First-principles data

Calculations on Mo2SiSe2S4 (P21/c) with r²SCAN+rVV10 yield a net spin moment of 0.00 μB/atom.
Calculations on trigonal Li₂CaS₂ (P3̄m1) (temperature: 300, mass of: Ca, mass: 173.0) with Boltzmann equation in PET-MAD, on a structure that the potential relaxed and DFT didn't, with Ca's mass set to 173 yield a coherence fraction κC/κL at 300 K (MLIP, BTE, one element's mass changed) of 1.67 %, a 4ph share of the total scattering rate of heat-carrying phonons at 300 K (phonon BTE with an ML potential, mass substitution on one element) of 7.4 %, a κ-weighted median phonon MFP at 300 K with mass substitution on one element (Boltzmann transport, ML force field) of 77.7 nm, a κ_lat(300 K) along the a axis from the BTE with MLIP force constants and mass substitution on one element of 6.73 W/mK, a MLIP-based phonon thermal conductivity in the b direction at 300 K from Boltzmann transport theory with one element's mass artificially altered of 6.73 W/mK and a c-axis κL at 300 K (MLIP, phonon BTE, one element's mass modified) of 5.80 W/mK.